compound; space group; system; theory; remark; result
lautite (CuAsS); -; neutral Va_S, supercell size: 24 atoms; LDA; -; DOS near E_F (about ±0.4 eV) 0.112 states/eV per atom
Sn6Ge3Si5; P1, no. 1; -; PBEsol; -; DOS near E_F (about ±0.4 eV) 0.107 states/eV per atom
VPtSi; F-43m, no. 216; neutral Va_Si, supercell size: 24 atoms; r2SCAN; doubtful; "DOS near E_F (about ±0.4 eV) 0.619 states/eV per atom; spin polarisation near the Fermi level -25.14 %; total magnetization of the cell 0.349 μB; highest spin moment of any atom 1.811 μB"
NiCo2S4; I4_1/amd, no. 141; neutral Co_Ni, supercell size: 28 atoms; PBEsol; -; DOS near E_F (about ±0.4 eV) 0.588 states/eV per atom
Ge6Si5C; P3m1; neutral Ge vacancy (site 2 of 6), 36-atom cell; GFN1-xTB (tight binding); -; DOS near E_F (about ±0.4 eV) 0.288 states/eV per atom
Lu2AlGaB8; Amm2; -; optB86b-vdW; doubtful; DOS near E_F (about ±0.4 eV) 0.122 states/eV per atom
ZrSn3Te8; R-3m, no. 166; -; WC; -; DOS near E_F (about ±0.4 eV) 0.618 states/eV per atom
TiRe2; P6_3/mmc, no. 194; -; AM05; -; DOS near E_F (about ±0.4 eV) 1.115 states/eV per atom
Fe3CoB4; Pm, no. 6; P_B (site 3 of 4), 12.5% P-doped; PBE; -; "DOS near E_F (about ±0.4 eV) 0.770 states/eV per atom; spin polarisation near the Fermi level -51.06 %; total magnetization of the cell 4.832 μB; highest spin moment of any atom 1.135 μB"
Ru2Rh3Co3; P3m1, no. 156; -; LDA; -; "DOS near E_F (about ±0.4 eV) 1.256 states/eV per atom; spin polarisation near the Fermi level -16.76 %; highest spin moment of any atom 1.833 μB"
Ga2GeSe; R3m; Zn substituting for Ga (next to 3 Ge and 1 Se), 1 in 32; r2SCAN+rVV10; -; DOS near E_F (about ±0.4 eV) 0.138 states/eV per atom
WMo2C3; P-6m2, no. 187; neutral N_i, supercell size: 24 atoms; LAK; -; DOS near E_F (about ±0.4 eV) 0.164 states/eV per atom